First-principles data

[PBE0-D3(BJ)] gas-phase reaction Ge(iBu)4 → Ge(iBu)3 + iBu: bond dissociation enthalpy (BDE) at 298 K = 311.7 kJ/mol, entropy of reaction at 298 K and 1 bar = 236 J/(mol K)
[ωB97M(2)//PBE0-D3(BJ)] gas-phase reaction NbHF4 → NbF4 + H (remark: not checked against measurements): bond dissociation enthalpy (BDE) at 298 K = 230.7 kJ/mol
[r2SCAN-D4//PBE0-D3(BJ)] gas-phase reaction ZrBr(OMe)3 → ZrBr(OMe)2 + OMe (remark: not checked against measurements): bond dissociation enthalpy (BDE) at 298 K = 450.9 kJ/mol
[ωB97M(2)//PBE0-D3(BJ)] gas-phase reaction TiF4(PH3) → TiF4 + PH3 (remark: not checked against measurements): bond dissociation enthalpy (BDE) at 298 K = 19.8 kJ/mol
[r2SCAN-D4//PBE0-D3(BJ)] the gas-phase reaction HfCl2(NH2)2 → HfCl2(NH2) + NH2 (remark: not checked against measurements): bond dissociation enthalpy (BDE) at 298 K = 425.3 kJ/mol
[ωB97M-V//PBE0-D3(BJ)] gas-phase reaction Sn(OEt)2 → Sn(OEt) + OEt (remark: not checked against measurements): bond dissociation enthalpy (BDE) at 298 K = 337.8 kJ/mol, reaction free energy at 298 K and 1 bar = 282 kJ/mol, reaction free energy at 500 K and 1 bar = 241 kJ/mol, reaction free energy at 700 K and 1 bar = 201 kJ/mol
[ωB97M(2)//PBE0-D3(BJ)] gas-phase reaction Co(CO)2(NO)(SMe2) → Co(CO)2(NO) + Me2S (remark: this method missed its lab check): bond dissociation enthalpy (BDE) at 298 K = 173.8 kJ/mol
[CCSD(T)//PBE0-D3(BJ)] the gas-phase reaction GeCl3I → GeCl2I + Cl: bond dissociation enthalpy (BDE) at 298 K = 359.0 kJ/mol
[r2SCAN-D4//PBE0-D3(BJ)] gas-phase reaction Mo(EtCp)(CO)2(NO) → Mo(CO)2(NO) + EtCp (remark: not checked against measurements): bond dissociation enthalpy (BDE) at 298 K = 465.7 kJ/mol
[PBE0-D3(BJ)] gas-phase reaction GaMe2(NCO) → GaMe2 + NCO (remark: not checked against measurements): bond dissociation enthalpy (BDE) at 298 K = 448.7 kJ/mol, entropy of reaction at 298 K and 1 bar = 157 J/(mol K)
[PBE0-D3(BJ)] the gas-phase reaction BCl2(OSiMe3) → BCl2 + OSiMe3 (remark: not checked against measurements): bond dissociation enthalpy (BDE) at 298 K = 610.2 kJ/mol, entropy of reaction at 298 K and 1 bar = 188 J/(mol K)
[CCSD(T)//PBE0-D3(BJ)] gas-phase reaction AuCl(CO) → AuCl + CO: bond dissociation enthalpy (BDE) at 298 K = 212.6 kJ/mol